DFT results

PBE0@PBE gives ordered Ba0.5Sr0.5HfO3 (space group Amm2) a computed band gap of 6.20 eV.